Computed values

Ag2HgGeTe3S (space group Cm) by strained cells' stresses (r²SCAN) -> longitudinal modulus, as AMSET was given it 47 GPa
In7AlP8 (space group F-43m) by strained cells' stresses (r²SCAN+rVV10) -> longitudinal modulus, as AMSET was given it 120 GPa
Cd2Zn2SeS3 (space group C2) by strained cells' stresses (r²SCAN+rVV10) -> longitudinal modulus, as AMSET was given it 100 GPa
La3Au3Sb4 (space group I-43d) by strained cells' stresses (r²SCAN+rVV10) -> longitudinal modulus, as AMSET was given it 139 GPa